Simulation summary

Crystal	Symmetry	Case	Method	Result
GaB₂NP₂	No. 156	-	B3LYP	calculated band gap 2.55 eV
InAlO₃	No. 155	-	DFT-PBEsol	electron effective mass m* 0.26 m0
Sr₃Sc₂O₆	No. 139	-	DFT (r2SCAN)	density 4.513 g/cm^3; mean distance to the closest neighbouring atom 2.137 Å; lattice parameter a 4.057 Å; c-axis lattice parameter 20.07 Å; mean distance between the scandium site and the 5 closest atoms 2.041 Å
ZrRuNiZn	No. 47	-	PET-OMat-S (machine-learned potential)	mean atomic volume 14.8 Å3/atom
CuC₂NH₂Br	No. 2	-	r2SCAN+D4	calculated band gap 1.04 eV
InGa3AlN5	R3m	+0.8% biaxial strain in the (0001) plane	DFT (r2SCAN)	strain energy Es 1.910 meV atom⁻¹; average in-plane stress (tensile positive) 3.151 GPa
Sr6SnSiNF	F-43m	-	SevenNet-0+D3(BJ) (machine-learned potential)	bulk elastic modulus 35 GPa
TaZrMoS₆	No. 156	-	DFT-PBEsol	electronic DOS in a window of about ±0.2 eV centered on the Fermi energy 0.393 states/eV per atom